KFe2Mo2O10H3 in #12; r2SCAN+U; VB1–VB2 splitting in the spin channel of the VBM 1.11 eV
cesium yttrium uranium sulfide Cs3Y2US6 in #12; r2SCAN+rVV10; average volume per atom 29 Å^3/atom
GeAsP in #4; r2SCAN+rVV10; effective mass of holes at 5° to the ab-plane normal 0.28 m₀; mh* (∥ b) 0.55 m₀; hole mass 5° off the a-axis 0.78 m₀
BaNi(PO4)2 in #12; HSE06 hybrid DFT; computed direct gap Eg^dir 2.40 eV; computed fundamental gap including spin–orbit effects 2.15 eV
Ta3AsTe3 in #176; r2SCAN meta-GGA; As quadrupolar coupling constant CQ (absolute value) 4.20 MHz; highest zero-field quadrupole resonance frequency of the As nuclei 2.10 MHz; Vzz at the Te nucleus -11.4 ×10²¹ V/m²; EFG asymmetry parameter η at the Te site 0.39
Fe-Co compound Fe3Co in #129; r2SCAN meta-GGA; average net Bader charge per Fe atom 0.09 e; average net Bader charge per Co atom -0.26 e
V4Mn3Ga in Pmmm; r2SCAN meta-GGA; shortest V–Mn bond length 2.57 angstrom; shortest V–Ga bond length 2.61 angstrom
Y-Cu-In compound YCuIn2 in #139; r2SCAN meta-GGA; optical dielectric constant (real part, 633 nm) -5.1; imaginary part of the relative permittivity at 633 nm 25
ordered LaIn0.5Ga0.5 in #123; r2SCAN meta-GGA (remark: metallic, and in good metals electrons carry most of the heat); ratio of bulk to shear moduli (K/G) 2.19; longitudinal speed of sound 3.59 km/s; transverse sound velocity 1.91 km/s; Debye velocity 2.14 km/s; Debye temperature θD 207 K; κL,min 0.44 W/m·K
Sc-Pd-Ag compound Sc6Pd5Ag in #71; r2SCAN meta-GGA; optical dielectric constant (real part, 633 nm) -5.1; imaginary part of the relative permittivity at 633 nm 5.6
magnesium tin nitride MgSnN in #12; r2SCAN+rVV10; 5s orbital population per Sn atom (occupied states) 1.6; DOS-weighted average of E − EF over occupied Sn 5s states -6.19 eV; 5p orbital population per Sn atom (occupied states) 2.0; DOS-weighted average of E − EF over occupied Sn 5p states -2.81 eV; 2p orbital population per N atom (occupied states) 4.8; DOS-weighted average of E − EF over occupied N 2p states -2.79 eV
C8H14Cl2Cu2N4S2 in #14; HSE06 hybrid DFT; computed Eg 2.6 eV
yttrium iridium copper germanide Y2IrCu3Ge4 in #115; r2SCAN meta-GGA; bulk resistivity times mean free path along the axis where the product is largest 19.5 ×10⁻¹⁶ Ω m²
bismuth nickel osmium oxide Bi2NiOsO8 in #2; r2SCAN+U; average volume of bismuth atoms by Bader partitioning 18.0 Å^3; average volume of nickel atoms by Bader partitioning 9.2 Å^3; average volume of osmium atoms by Bader partitioning 9.1 Å^3; average volume of oxygen atoms by Bader partitioning 14.4 Å^3
CePu2O4 in Fd-3m; r2SCAN+U; average net Bader charge per Ce atom 1.84 e; average net Bader charge per Pu atom 1.91 e; average net Bader charge per O atom -1.42 e
sodium nickel chromium fluoride Na2NiCrF7 in #74; r2SCAN+U; average net Bader charge per Na atom 0.92 e; average net Bader charge per Ni atom 1.51 e; average net Bader charge per Cr atom 2.06 e; average net Bader charge per F atom -0.77 e
barium platinum sulfide Ba6PtS5 in #12; r2SCAN+rVV10; elastic tensor component C44 34.9 GPa; elastic tensor component C55 34.9 GPa; elastic tensor component C66 26.3 GPa; elastic tensor component C15 -12.1 GPa; elastic tensor component C25 12.1 GPa; elastic tensor component C35 0.0 GPa
chromium manganese cobalt silicide CrMnCoSi in #216; r2SCAN meta-GGA; average volume of chromium atoms by Bader partitioning 9.6 Å^3; average volume of manganese atoms by Bader partitioning 11.2 Å^3; average volume of cobalt atoms by Bader partitioning 11.3 Å^3; average volume of silicon atoms by Bader partitioning 12.6 Å^3
ordered SbTe0.5S2.5 in #63; r2SCAN+rVV10; m*e (∥ layers) 0.093 m₀; electron density-of-states effective mass 0.74 m₀; 300 K effective density of conduction-band states NC 1.6e+19 cm^-3; spacing of the two lowest CBs 0.15 eV; effective hole mass 0.43 m₀; in-plane effective mass of holes 0.32 m₀
rubidium actinium copper oxide RbAcCuO3 in #12; r2SCAN shifted to the HSE06 gap; refractive index in the long-wavelength limit 2.11; electronic dielectric constant 4.47; RI at 589 nm 2.28; Δn(λ → ∞) 0.658; Δn(589 nm) 0.986; direct optical absorption onset E_onset at 1 μm⁻¹ 3.27 eV
BaCu2BSe4 in #121; r2SCAN meta-GGA; bulk resistivity times mean free path along the axis where the product is largest 30.5 ×10⁻¹⁶ Ω m²
MgRhIn in P42/mmc; r2SCAN meta-GGA (remark: metallic, and in good metals electrons carry most of the heat); ratio of bulk to shear moduli (K/G) 1.92; longitudinal speed of sound 4.96 km/s; transverse sound velocity 2.75 km/s; Debye velocity 3.06 km/s; Debye temperature θD 335 K; κL,min 0.78 W/m·K
Mg-Cr-Ir compound MgCrIr2 in #123; r2SCAN meta-GGA; net spin moment 0.0 μB per atom
K2InNpCl6 in C2/m; HSE06 hybrid DFT; computed direct gap Eg^dir 3.71 eV
Ba-Au-In compound Ba2AuIn7 in #99; r2SCAN meta-GGA; color coordinate L* 81; a* (CIELAB colour) 0.00; CIELAB yellow-blue coordinate b* -1; C*ab 1
YFe3CoB in P6/mmm; r2SCAN meta-GGA; electronic density of states at the Fermi level N(EF) 0.42 per eV per atom
Sr-Rh-Cu-Ga compound Sr2RhCu3Ga4 in #115; r2SCAN meta-GGA; color coordinate L* 85; a* (CIELAB colour) 3; CIELAB yellow-blue coordinate b* 6; C*ab 7
Co-Ni-Pt compound CoNi4Pt7 in #2; r2SCAN meta-GGA; Co magnetic moment 2.17 Bohr magnetons
barium strontium nickel germanide BaSrNiGe in #160; r2SCAN+rVV10; Vzz at the Ba nucleus -8.85 ×10²¹ V/m²; EFG asymmetry parameter η at the Ba site 0.00; Ba quadrupolar coupling constant CQ (absolute value) 50.5 MHz; highest zero-field quadrupole resonance frequency of the Ba nuclei 25.3 MHz; Vzz at the Sr nucleus -0.54 ×10²¹ V/m²; EFG asymmetry parameter η at the Sr site 0.00
Ti-Zn-Al compound Ti5Zn4Al in #123; r2SCAN meta-GGA (remark: metallic, and in good metals electrons carry most of the heat); ratio of bulk to shear moduli (K/G) 1.64; longitudinal speed of sound 6.11 km/s; transverse sound velocity 3.54 km/s; Debye velocity 3.93 km/s; Debye temperature θD 469 K; κL,min 1.2 W/m·K
Nb-V-Mo compound Nb4VMo5 in #123; r2SCAN meta-GGA; hyperbolic window width 0.00 eV; mean interband ε″ (800–2500 nm) 34
Sc-Ni-Zn compound Sc2NiZn in #123; r2SCAN meta-GGA; average volume of scandium atoms by Bader partitioning 11.5 Å^3; average volume of nickel atoms by Bader partitioning 21.9 Å^3; average volume of zinc atoms by Bader partitioning 23.0 Å^3